triclinic TlCd2MnBr8 (space group P-1)
functional: r2SCAN+U+rVV10
volume: 30.7 Å³/atom

monoclinic CdHClF2 (space group P21/m)
functional: r2SCAN+rVV10
electron density of states mass: 0.35 m_e
effective density of conduction states at 300 K: 5.2e+18 per cm³
distance to the next conduction band: 1.71 eV
hole mass: 1.7 m_e
hole density of states mass: 12 m_e
effective density of valence states at 300 K: 1.1e+21 per cm³

orthorhombic Cs2CrBrCl5 (space group Fmm2)
functional: HSE06
sizes of the largest moments within atomic spheres (Cr): 2.47 μB
sizes of the largest moments within atomic spheres (Br): 0.22 μB
sizes of the largest moments within atomic spheres (Cl): 0.17 μB

rhombohedral Rb3Tl3HgCl8 (space group R-3m)
functional: r2SCAN with spin–orbit coupling
valence spin splitting: 0.00 meV
valence spin splitting coefficient α: 0.00 eV Å
conduction spin splitting: 0.00 meV
conduction spin splitting coefficient α: 0.00 eV Å

tetragonal Ca4Pt3Au (space group P4/mmm)
functional: r2SCAN
width of hyperbolic range: 0.00 eV
mean interband ε2 from 800 to 2500 nm: 30

C4H12N4O6 (space group C2/c)
functional: r2SCAN+rVV10
bulk over shear modulus: 2.80
longitudinal sound speed: 4.04 km/s
transverse sound speed: 1.99 km/s
mean sound speed: 2.23 km/s
Debye temperature: 329 K
minimum lattice thermal conductivity: 1.1 W/(m K)

rhombohedral DyAu3Al7 (space group R-3c)
functional: r2SCAN
formation energy: -0.56 eV/atom

SrBi2O4 (space group I41)
functional: r2SCAN shifted to the HSE06 gap
refractive index at 589 nm (across c): 2.26
refractive index at 589 nm (along c): 2.20

tetragonal CaCu4P3 (space group P4/mmm)
functional: r2SCAN
mean Bader charge (Ca): 1.40 e
mean Bader charge (Cu): 0.26 e
mean Bader charge (P): -0.81 e

Pd7SnBi2As2 (space group I4/mmm)
functional: r2SCAN
electrons per atom (filled shells, As 4p): 3.4
band centre from the Fermi level (filled shells, As 4p): -3.76 eV

Mg2Mn(PO4)2 (space group P21/c)
functional: r2SCAN+U shifted to the HSE06 gap
refractive index at 589 nm (at 57° from a): 1.57
refractive index at 589 nm (along b): 1.59
refractive index at 589 nm (at 26° from c): 1.59

monoclinic Sr2ScUS6 (space group P21/c)
functional: r2SCAN
mean Bader basin volume (Sr): 19.1 Å³
mean Bader basin volume (Sc): 10.2 Å³
mean Bader basin volume (U): 18.1 Å³
mean Bader basin volume (S): 29.9 Å³

TaV2MoO6 (space group R3)
functional: r2SCAN+U
electrons per atom (filled shells, Ta 5d): 2.4
band centre from the valence band top (filled shells, Ta 5d): -6.47 eV
electrons per atom (filled shells, V 3d): 3.4
band centre from the valence band top (filled shells, V 3d): -1.42 eV
electrons per atom (filled shells, Mo 4d): 4.1
band centre from the valence band top (filled shells, Mo 4d): -3.93 eV

orthorhombic Hf2FeCo2 (space group Immm)
functional: r2SCAN
mean Bader charge (Hf): 1.43 e
mean Bader charge (Fe): -0.26 e
mean Bader charge (Co): -1.30 e

tetragonal YNiRhSi2 (space group I-4m2)
functional: r2SCAN
remark: metallic, and in good metals electrons carry most of the heat
bulk over shear modulus: 1.91
longitudinal sound speed: 6.30 km/s
transverse sound speed: 3.50 km/s
mean sound speed: 3.89 km/s
Debye temperature: 464 K
minimum lattice thermal conductivity: 1.2 W/(m K)

tetragonal TaSb2 (space group I4/mcm)
functional: r2SCAN
states at the Fermi level per eV per atom of its element (Ta 5d): 1.01
states at the Fermi level per eV per atom of its element (Sb 5s): 0.044
states at the Fermi level per eV per atom of its element (Sb 5p): 0.23

tetragonal Mo3B2 (space group P4/mbm)
functional: r2SCAN
plasma frequency: 5.75 eV
rms Fermi velocity: 5.59 ×10⁵ m/s
resistivity times mean free path: 8.96 ×10⁻¹⁶ Ω m²
lowest plasma frequency: 5.11 eV
highest plasma frequency: 6.04 eV
resistivity times mean free path along best axis: 8.41 ×10⁻¹⁶ Ω m²

trigonal BaInIrO6 (space group P312)
functional: r2SCAN
sizes of spin moments (with spin-orbit coupling, Ir): 0.63 μB

rhombohedral NbHTeS (space group R3m)
functional: r2SCAN+rVV10
electron effective mass: 0.75 m_e

orthorhombic SrY2Se4 (space group Cmcm)
functional: r2SCAN+rVV10
volume: 27.6 Å³/atom

monoclinic BaFeNpO5 (space group C2/c)
functional: r2SCAN+U
electrons per atom (filled shells, Ba 5p): 5.9
band centre from the valence band top (filled shells, Ba 5p): -11.85 eV
electrons per atom (filled shells, Fe 3d): 6.1
band centre from the valence band top (filled shells, Fe 3d): -3.72 eV
electrons per atom (filled shells, Np 6d): 1.7
band centre from the valence band top (filled shells, Np 6d): -4.65 eV

triclinic Lu2CuPo2O6(SO4)2 (space group P-1)
functional: r2SCAN+U
nearest neighbours (S–O): 1.47 Å
nearest neighbours (Cu–O): 1.95 Å
nearest neighbours (Po–O): 1.99 Å
nearest neighbours (Lu–O): 2.18 Å

tetragonal La3Hf2N6 (space group I4/mmm)
functional: r2SCAN
unscreened plasma energy of free electrons: 2.09 eV
least unscreened plasma energy over polarisations: 0.25 eV
lowest plasmon: 0.89 eV
width of clear window above plasmon: 0.00 eV
sunlight absorbed by an opaque piece: 74 %
daylight through a 10 nm film: 73 %

tetragonal Zr3Co2Au (space group P4/mmm)
functional: r2SCAN
nearest neighbours (Zr–Co): 2.77 Å
nearest neighbours (Zr–Au): 2.97 Å

orthorhombic Y3RhPt2In2Ge (space group Amm2)
functional: r2SCAN
resistivity times mean free path along worst axis: 28.3 ×10⁻¹⁶ Ω m²

orthorhombic NaPu3S4 (space group Cmmm)
functional: r2SCAN
magnetic moment: 2.12 μB/atom

monoclinic Fr5IrO6 (space group C2/m)
functional: r2SCAN
mean spins with what they induce (Ir): 1.98 μB

monoclinic Ba3Al2Bi4 (space group C2/c)
functional: r2SCAN+rVV10 shifted to the HSE06 gap
theoretical onset above band gap: 0.41 eV
onset of direct absorption at 10 per μm: 1.38 eV
direct absorption at 589 nm: 30 per μm
efficiency of an ideal solar cell 0.5 μm thick by direct absorption: 20.1 %

tetragonal Pd5SnP (space group P4/mmm)
functional: r2SCAN
electrons per atom (filled shells, Pd 4d): 9.3
band centre from the Fermi level (filled shells, Pd 4d): -3.55 eV
electrons per atom (filled shells, Sn 5s): 1.4
band centre from the Fermi level (filled shells, Sn 5s): -8.22 eV
electrons per atom (filled shells, Sn 5p): 2.6
band centre from the Fermi level (filled shells, Sn 5p): -4.39 eV

BaAs2Te2Se6 (space group P-1)
functional: r2SCAN with spin–orbit coupling
r2SCAN gap with the coupling: 0.68 eV

monoclinic Na2SrNpBr8 (space group P2/m)
functional: r2SCAN+U
nearest neighbours (Np–Br): 2.77 Å
nearest neighbours (Na–Br): 2.85 Å
nearest neighbours (Sr–Br): 2.93 Å

orthorhombic ordered CuTe0.75S0.25 (space group Pmn21)
functional: r2SCAN
electrons per atom (filled shells, Cu 3d): 9.7
band centre from the Fermi level (filled shells, Cu 3d): -2.71 eV
electrons per atom (filled shells, Te 5s): 1.8
band centre from the Fermi level (filled shells, Te 5s): -11.32 eV
electrons per atom (filled shells, Te 5p): 4.5
band centre from the Fermi level (filled shells, Te 5p): -2.79 eV